Formula	Symmetry	Case	Method	Remark	Energy of substitution [eV]
A-type Y₂O₃	No. 164	Ba_Y, 1 in every 18 substituted	GGA-PBEsol	-	5.2
Ti₅Ge₃	No. 193	Cu_Ge, 1 in every 12 substituted	LDA	doubtful: it includes the strain energy of another functional's geometry	2.2
L12 MnPt3	Pm-3m	Ni substituting for Pt, 1 in 24	r²SCAN	doubtful: it includes the strain energy of another functional's geometry	0.3
TiTaGe	No. 157	Nb_Ti, 1 in every 9 substituted	BEEF-vdW	-	0.8
BaCuZnAl	No. 160	Ge_Al, 1 in every 8 substituted	PET-MAD-S 1.6 (machine-learned potential)	-	-0.2
NbWAlC	No. 164	Ge_Al, 1 in every 8 substituted	optB86b-vdW	doubtful: it includes the strain energy of another functional's geometry	0.4
SrAuP	P-6m2	Ca substituting for Sr (site 1 of 2), 1 in 12	HSE	doubtful: it includes the strain energy of another functional's geometry	0.2
BaSi₂	No. 212	Rb_Ba, 1 in every 8 substituted	SCAN	doubtful: it includes the strain energy of another functional's geometry	1.5